Computed values

Ge1 Hf1 O4 (space group Cmmm, orthorhombic) by r2SCAN -> hole eff. mass (directional harmonic avg.) 1.722 m_0